Calculated properties

Formula & Symmetry & Case & Functional & Remark & Result & measured \\
\hline
TlIn$_2$Bi$_2$ & P-3m1, No. 164 & - & anisotropic Eliashberg theory in PBEsol & - & T$_c$ (aniso. Eliashberg) 1.3 K & - \\
Zr$_3$Co$_2$Pd & P4/mmm, No. 123 & - & r2SCAN meta-GGA & - & largest site-resolved magnetic moment 1.57 μB; μ$_{0M}$ 0.00 T; Fermi-level spin polarization magnitude 0.0 %; magnetic energy difference ΔE = E$_{other}$ − E$_{FM}$ (lowest-energy other order) -20 meV per magnetic atom & - \\
UZrC2 & R-3m & - & r2SCAN meta-GGA & - & calculated bandgap 0.0 eV & - \\
NaHfReH$_6$ & F-43m, No. 216 & - & r2SCAN meta-GGA & - & atomic volume 8 A^3/atom & - \\
SrPd & Pm-3m, No. 221 & - & r2SCAN meta-GGA & - & calculated bandgap 0.0 eV & - \\
low-temperature monoclinic BaBiO$_3$ & P2$_1$/c, No. 14 & - & r2SCAN meta-GGA & - & density 7.90 g/cm3; E$_{hull}$ (compound itself excluded from the hull) -21 meV atom⁻¹; cohesive energy 4.56 eV per atom & BaBiO3 (orthorhombic): density = 7.88 g/cm³ \\
LiGe & P4/mmm, No. 123 & - & anisotropic Eliashberg theory in PBEsol & - & T$_c$ (aniso. Eliashberg) 4.1 K & - \\
CaPtAs & I4$_1$md, No. 109 & - & PBEsol, quasi-harmonic to first order & - & PBEsol coefficient of linear thermal expansion (CLTE) at 300 K, averaged over the three axes 11.5 ×10⁻⁶ K⁻¹; linear thermal expansivity α averaged from 300 K to 1000 K using the PBEsol functional 12.0 ×10⁻⁶ K⁻¹; PBEsol Grüneisen parameter γ at 300 K 1.59 & - \\
Ba$_3$Th$_3$Sb$_2$As$_4$ & P-3m1, No. 164 & - & r²SCAN+rVV10 & - & atomic volume 33 A^3/atom & - \\
InC$_2$N$_3$ & P-1, No. 2 & - & r²SCAN+rVV10 & without LO-TO splitting & maximum zone-center phonon frequency (no LO-TO splitting) 2290 cm^-1 & - \\
LiCaCuZn$_3$ & P-6m2, No. 187 & - & r2SCAN meta-GGA & - & transport spin polarization (negative if minority spins dominate) 0.0 %; lowest Drude plasma frequency in any crystal direction 5.36 eV; largest principal value of the plasma frequency tensor 6.18 eV; resistivity × mean free path (ρλ) 11.0 10⁻¹⁶ Ω m²; ρ$_{0λ}$ along the optimal transport axis 8.8 10⁻¹⁶ Ω m²; resistivity times electron mean free path along the axis where the product is largest 12.6 10⁻¹⁶ Ω m² & - \\
ReGaGe & I4mm, No. 107 & - & r2SCAN meta-GGA & - & atomic volume 14 A^3/atom & - \\
Mg2VN3 & Pna21 & - & r2SCAN meta-GGA & - & calculated direct gap E$_g$^dir 2.69 eV & - \\
CsOsCl3 & P63/mmc & - & r2SCAN meta-GGA & - & density 5.17 g/cm3; E$_{hull}$ (compound itself excluded from the hull) 383 meV atom⁻¹; cohesive energy 3.50 eV per atom & - \\
LiRhN & P-6m2, No. 187 & - & DFT (PBEsol) & - & E$_{form}$ 0.0 eV per atom & - \\
Rb$_2$LiScF$_6$ & P4/mmm, No. 123 & - & r2SCAN meta-GGA & - & static dielectric constant κ 14 & - \\
Y$_2$Mg$_3$P$_4$ & P6$_3$mc, No. 186 & - & r2SCAN meta-GGA & - & atomic volume 22 A^3/atom & - \\
GeO2 & I-42d & - & r2SCAN meta-GGA & - & density 3.62 g/cm3; E$_{hull}$ (compound itself excluded from the hull) 73 meV atom⁻¹; cohesive energy 4.93 eV per atom & GeO2 (phase not stated): density = 4.25 g/cm³; GeO2 (tetragonal, P42/mnm): cohesive energy = 4.9919 eV per atom (0 K) \\
RuGaAl & I4mm, No. 107 & - & r²SCAN+rVV10 & - & density 8.01 g/cm3; E$_{hull}$ (compound itself excluded from the hull) 30 meV atom⁻¹; cohesive energy 5.07 eV per atom; DOS at the Fermi level 0.05 per eV per atom & - \\
BaCa$_7$Br$_8$F$_8$ & P4mm, No. 99 & - & r2SCAN meta-GGA & - & ε$_{elec}$ from r2SCAN 3.14 & - \\
LaZn$_2$As$_2$ & P-3m1, No. 164 & - & r2SCAN meta-GGA & - & E$_{form}$ -0.8 eV per atom & - \\
SbSI & C2/m, No. 12 & gap: own, wavelength: 589, thickness: 500 & r²SCAN+D4 with independent particles and r²SCAN+D4's gap, at long wavelengths & - & static refractive index in the independent-particle approximation 3.04; long-wavelength birefringence in the independent-particle approximation 0.587 & SbSI (phase not stated): refractive index = 3.8 (greatest principal value) \\
Li$_3$AlF$_6$ & C2, No. 5 & - & r2SCAN meta-GGA & - & optical dielectric constant 1.88; lowest optical phonon frequency 71 cm^-1; wavenumber of the highest vibrational mode at the Brillouin zone center with TO–LO splitting 730 cm^-1; Pekar factor 1/ε$_∞$ − 1/ε_0 0.417 & - \\
TlPbF3 & R3c & - & r2SCAN meta-GGA & - & E$_{form}$ -2.3 eV per atom & - \\
TlCl & Cmcm & - & r²SCAN+rVV10 & - & density 6.78 g/cm3; E$_{hull}$ (compound itself excluded from the hull) 14 meV atom⁻¹; cohesive energy 3.03 eV per atom & TlCl (Pm-3m): density = 7.018 g/cm³ (298 K), cohesive energy = 508 kJ/mol (heats of formation) \\
Ba$_2$GaSbO$_6$ & Fm-3m, No. 225 & - & r2SCAN meta-GGA & - & E$_{form}$ -2.4 eV per atom & - \\
ScTiAl$_3$C$_4$ & P6$_3$mc, No. 186 & - & r2SCAN meta-GGA & - & E$_{form}$ -0.5 eV per atom & - \\
PbLuInS$_4$ & Pnma, No. 62 & - & r²SCAN, of the electrons alone, at long wavelengths & - & refr. index 2.857; double refraction 0.024 & - \\
AgPb3BiTe5 & R3m & - & r²SCAN+rVV10 & - & density 8.12 g/cm3; E$_{hull}$ (compound itself excluded from the hull) 22 meV atom⁻¹; cohesive energy 3.11 eV per atom & - \\
ThIrIn$_5$ & P4/mmm, No. 123 & - & PBEsol with the coupling to phonons & - & linear specific heat coefficient 13.01 mJ/(mol K²) & - \\
LiNbSi$_2$ & I4/mmm, No. 139 & - & r2SCAN meta-GGA & - & net magnetic moment μ 0.0 Bohr magnetons per atom & - \\
K$_2$BrClF$_2$ & C2/m, No. 12 & - & HSE06 hybrid DFT & - & calculated bandgap 4.2 eV & - \\